Simulation summary

Task: estimate the DFT-PBEsol result for LaRu2Al2B (space group P4/mmm).
Answer: density of electronic states g(E) within roughly 0.4 eV on either side of the Fermi level 0.407 states/eV per atom

Task: estimate the HSEsol result for trigonal GeSi₂ (112̄0) (space group P3m1, No. 156) (3.9 Å thick hydrogen-passivated film).
Answer: EA 2.74 eV

Task: estimate the DFT-PBEsol result for the (001) surface of Cu3Al2 (space group C2/m) (8.5 Å film).
Answer: mean nearest-neighbour (NN) spacing 2.462 Å, geometric slab thickness excluding atomic radii 7.101 Å and shortest nearest-neighbor distance 2.433 Å

Q: What does vdW-DF-C09 give for hexagonal MoTaS₄ (space group P6̄m2, No. 187)?
A: The density of electronic states g(E) within roughly 0.4 eV on either side of the Fermi level is 0.334 states/eV per atom.

Task: estimate the DFT-PBE result for trigonal Al₂InSb₃ (112̄0) (space group P3m1, No. 156) (9.0-Å-thick slab).
Answer: surface formation energy 0.44 J/m^2

Task: estimate the DFT-PBE result for tetragonal VNb₂CN₂ (0 0 1) (space group I4/mmm, No. 139) (13.4-Å-thick slab).
Answer: workfunction 3.06 eV

Task: estimate the RPBE result for hexagonal RhRu (112̄0) (space group P6̄m2, No. 187) (5.4-Å-thick slab).
Answer: density of electronic states g(E) within roughly 0.2 eV on either side of the Fermi level 1.827 states/eV per atom

Q: What does DFT-PBE give for B31 MnP (0 0 1) (5.9-Å-thick slab)?
A: The net spin moment is 1.04 μB/atom.